Simulation summary

* clean (110) surface of RuAl, surface Ru atom (bonded to 6 Al and 4 Ru, and to C and Si of the adsorbate; 0.2 Å above the adsorbate-free surface's top heavy atom) beside reacted SiMe3Cl (split into C2H6Si (on Ru), CH3 (on Ru) and Cl (on Al and Ru)), coverage = 1.00/nm2: PBEsol ΔSCF on r2SCAN+rVV10 geometries (remark: its lab check passed, but had no case like this; other products may be lower) Ru 3d5/2 BE shift from the substrate signal 0.41 eV